When a neutral O atom on C's site in (11-20)-oriented 4H-SiC with its surface capped by H atoms (cell area 1.07 nm²) is calculated with r²SCAN+rVV10 (remark: this method missed its lab check; includes a rearrangement of the surface; other bonds change too; the dopant has lost some of that site's bonds), the fifth-to-first-layer segregation energy, negative if favourable is -0.89 eV and the segregation energy from the fifth atomic layer to the second atomic layer (negative if favourable) is -0.59 eV.